DFT results

We ran r2SCAN on Ga at the (11-21)[1-100] symmetric tilt grain boundary in hcp Ru (one solute atom per 0.84 nm²) (remark: not checked against measurements; the host has moments that may be an artifact) and found that its free-surface segregation energy from a substitutional site in bulk Ru (negative if bound) (solute at its most stable site on either fracture surface) is -2.01 eV.
We ran r2SCAN on Mg at the Ru(0001)/N-terminated WC-type TaN(0001) coincidence interface (one impurity atom per 1.01 nm², near-coincidence match of 16:13 surface cells, in-plane rotation 13.9°, misfit accommodated by straining TaN 2.2% and 2.2%) (remark: not checked against measurements; an idealized interface, with no sites tried inside the TaN; the fracture surfaces are metastable) and found that its free-surface segregation energy from a substitutional site in bulk Ru (negative if bound) (solute on the Ru fracture surface) is -1.67 eV.